{"compound": "amorphous InGaZnO4", "system": "Ga atom (bonded to 4 O; 2.91 Å from the defect) at interstitial H (charge -1; as H on metal; nearest metals Zn at 1.7 Å, In at 1.8 Å, Ga at 2.9 Å, Zn at 3.0 Å and In at 3.2 Å)", "method": "HSE06 on r²SCAN geometries", "remark": "such values missed their lab check; a learned potential made the glass; usually not the lowest form at this charge; includes a lasting rearrangement of the glass; the sign means little, as η is near 1", "⁷¹Ga quadrupole coupling constant (C_Q) [MHz]": -7.5}
{"compound": "magnesium (Mg)", "space_group": "P63/mmc", "system": "coherent twin boundary on (10-12)", "method": "r2SCAN", "remark": "not checked against measurements", "fault energy per unit area [mJ/m²]": 146}
{"compound": "gas-phase dissociative ionization e⁻ + Hmmp → CH3OCHC(CH3)2OH⁺ + H + 2 e⁻", "system": "parent molecule: 1-methoxy-2-methyl-2-propanol", "method": "ωB97M-V//ωB97X-D3(BJ)", "Eth (thermochemical, 0 K) [eV]": 10.33}
{"compound": "rearranged form of bare β-Si3N4(0001), after replacing 2 N by 3 O at 2.7 places per nm²", "system": "reaction 2 N(surface) + 3 H2O(g) → 3 O(surface) + 2 NH3(g), 1.50 nm² cell", "method": "HSE06//r²SCAN+rVV10", "remark": "not checked against measurements; a rebuilt layer, which a real surface needn't reach; its edge-sharing tetrahedra may be unusually reactive", "integral reaction energy at this coverage, averaged from zero coverage [eV]": -5.29, "mean energy change of the reaction on going from 2.0 nm⁻² to this coverage [eV]": -4.72}
{"compound": "am-Al2O3 with a surface OH concentration of 7.2 per nm²", "system": "Ti atom (bonded to 4 Cl, and to 2 O of the surface) of intact adsorbed TiCl4, adsorption density 0.90 nm⁻²", "method": "r²SCAN ΔSCF on r²SCAN+rVV10 geometries", "remark": "not checked against measurements; one small patch, and a learned potential made the glass; the surface is metastable, as it has a lower form; less sure for a transition metal in a compound", "Ti 2p3/2 XPS shift due to initial-state effects, relative to Ti with 4 bonded Cl neighbors in TiCl4 vapor [eV]": -0.41}
{"compound": "the gas-phase dissociative ionization e⁻ + InPhCl2 → InCl2 + Ph⁺ + 2 e⁻", "method": "B2GP-PLYP-D3(BJ)//ωB97X-D3(BJ)", "remark": "not checked against measurements", "Eth (thermochemical, 0 K) [eV]": 11.34}
{"compound": "reaction Rh(acac)* + H* → Rh* + Hacac* on Al/Rh-terminated RhAl(110)", "system": "Hacac: acetylacetone (enol), acac: acetylacetonate", "method": "optB88-vdW//rev-vdW-DF2", "remark": "the same calculation in rev-vdW-DF2 missed its lab check; a much lower path may exist; an earlier saddle may be higher", "activation energy relative to the separately adsorbed reactants [eV]": 1.65}
{"compound": "Ir(111), with a quarter layer of O in fcc hollows (2×2)", "system": "C atom (bonded to 3 H and Si; one of 3 alike) of intact adsorbed SiMe3(OMe), coverage 0.98 per nm²", "method": "r²SCAN ΔSCF on r²SCAN+rVV10 geometries", "remark": "its lab check passed, but had no case like this; a bond of the surface opens; the hole is probably overscreened in this small cell", "BE(C 1s) relative to the Fermi edge with single-line experimental calibration [eV]": 284.39}
{"compound": "Σ13 (320)[001] symmetric tilt grain boundary in bcc Nb", "method": "r2SCAN", "remark": "this method missed its lab check", "grain-boundary energy γGB [J/m^2]": 0.923, "excess volume per unit area [Å]": 0.16}
{"compound": "PtSrSi", "space_group": "P213", "system": "geometry optimized at the r²SCAN level", "method": "HSE06", "⟨vF⟩ [×10⁵ m/s]": 6.98}
{"compound": "C ingress at the Si-terminated (111) face of CoSi2", "system": "2.0 C/nm², most stable surface site → most stable subsurface site within the top 2.58 Å", "method": "r²SCAN+rVV10 + harmonic transition-state theory on rescaled rev-vdW-DF2 geometries and vibrations", "remark": "not checked against measurements; the thin clean slab is slightly more stable with its upper planes slid", "decimal logarithm of the rate constant k in reciprocal seconds at 200 °C": 12.9, "decimal logarithm of the rate constant k in reciprocal seconds at 300 °C": 12.9, "decimal logarithm of the rate constant k in reciprocal seconds at 400 °C": 12.9}
{"compound": "gas-phase dipolar dissociation e⁻ + TaF5(C2H4) → TaF5⁻ + C2H4⁺ + e⁻", "method": "r²SCAN-D4//ωB97X-D3(BJ)", "remark": "not checked against measurements", "Eth (thermochemical, 0 K) [eV]": 9.57}
{"compound": "reaction Rh(acac)(cod)* + O* → Rh(acac)* + cyclo[CH(O)CH2CH2CHCHCH2CH2CH]* on Rh(211)", "system": "acac: acetylacetonate, cod: 1,5-cyclooctadiene", "method": "optB88-vdW//rev-vdW-DF2", "remark": "the same calculation in rev-vdW-DF2 missed its lab check; the saddle is only one stage's, and another may be higher; a much lower path may exist; DFT didn't follow the whole path", "activation energy relative to the separately adsorbed reactants [eV]": 2.94}
{"compound": "gas-phase ion-pair formation e⁻ + Ru(iPrCp) → Ru⁺ + iPrCp⁻ + e⁻", "method": "PBE0-D3(BJ)//ωB97X-D3(BJ)", "remark": "not checked against measurements; an atom's spin-orbit lowering may be too small", "Eth (thermochemical, 0 K) [eV]": 8.73}
{"compound": "Pt(MeCp)Me3 adsorbed on bare monoclinic ZrO2(-111)", "system": "coverage 0.75 per nm², intact", "method": "rev-vdW-DF2//r²SCAN+rVV10", "remark": "not checked against measurements", "ΔE_ads (negative means binding) [eV]": -0.84}
{"compound": "NiSi2(s) formation via Ni(CO)4(g) + 4 SiH3Cl(g) → NiSi2(s) + 2 SiCl2(g) + 4 CO(g) + 6 H2(g)", "method": "r²SCAN+rVV10//rev-vdW-DF2", "remark": "this method missed its lab check, putting depositions too far uphill", "electronic energy change of the reaction, ΔE [eV]": 4.86, "ΔrG at 200 °C, pi = 1 bar for every gas [eV]": 0.27, "ΔrG at 300 °C, pi = 1 bar for every gas [eV]": -0.59, "ΔrG at 400 °C, pi = 1 bar for every gas [eV]": -1.45}
{"compound": "the Σ9 (114)[1-10] symmetric tilt grain boundary in bcc Mo", "system": "pulled along its normal at 0 K with the lateral lattice held, 36-site bicrystal 4.5 Å across at its narrowest with boundaries 14 Å apart, 520 eV cutoff, strain counted from the clean bicrystal's length", "method": "r2SCAN", "distance between the Mo-Mo neighbours that the load stretches most (at 0% strain) [Å]": 3.12, "largest void radius at 0% strain (measured to the nearest nucleus) [Å]": 2.1}
{"compound": "zinc blende silicon carbide", "system": "As-for-C substitution, optimal growth conditions for doping, As at -0.09 eV and C at -0.43 eV on a chemical-potential scale where the pure elements are 0", "method": "r²SCAN with HSE06 band edges + a hydrogenic model with r²SCAN's band mass", "remark": "not converged with the cell's size; not checked against measurements", "charge-state 0 formation energy (EF at the VB maximum) [eV]": 3.36}
{"compound": "TiSi2", "space_group": "Fddd", "system": "Ag on Ti's site", "method": "r2SCAN", "remark": "not checked against measurements", "heat of solution of silver (references: bulk Ag and bulk Ti) [eV]": 3.72}
{"compound": "surface dissociation step SiICH2CHCH2* + * → SiCH2CHCH2* + I* on Ni/Si-terminated NiSi(111)", "method": "RPBE//rev-vdW-DF2", "remark": "the surface itself rearranges; the saddle has no imaginary mode on a rigid slab", "ETS − EIS, with the adsorbed reactant as initial state [eV]": 0.06}
{"compound": "Cu atom occupying an Ru site in amorphous Ru80P20", "system": "site-averaged", "method": "RPBE on r²SCAN geometries", "remark": "not checked against measurements; a learned potential made the glass", "site-substitution energy against elemental bulk Cu and Ru [eV]": 0.30}
{"compound": "gas-phase oxidative addition of Si2H6 to Ir(acac)(CO)2 to give Ir(SiH3)2(acac)(CO)2", "system": "acac: acetylacetonate", "method": "r²SCAN-D4//ωB97X-D3(BJ)", "remark": "the same calculation in ωB97M-V missed its lab check on activation energies", "enthalpy barrier at 298 K with respect to the free reactants on the singlet potential energy surface [kJ/mol]": 69.9}
{"compound": "fluorinated wurtzite ZnO(10-10), with 11.9 F per nm²", "system": "ligand transfer F* + SiHCl(CH3)2 → H* + SiFCl(CH3)2, which hands H to a top Zn atom (originally bonded to 4 F and 1 O), 1.34 nm² cell", "method": "HSE06-D3(BJ)//r²SCAN+rVV10", "remark": "r2SCAN+rVV10 missed its lab check on barriers; other bonds change too; the surface is metastable, as it has a lower form", "reaction barrier with respect to the adsorbed reactant [eV]": 0.61, "energy of the transition state relative to the isolated reactants [eV]": 0.00, "reverse activation energy from the adsorbed products [eV]": 0.87, "overall barrier including desorption (largest rise from any state to a later one) [eV]": 0.83}
{"compound": "a 4-atom Ni cluster on monolayer 1T-HfS2", "method": "r²SCAN+rVV10", "remark": "this method missed its lab check; reactions weren't searched for, so a lower one may exist", "ΔE (surface-bond-breaking vs lowest-energy intact configuration) [eV]": 0.16}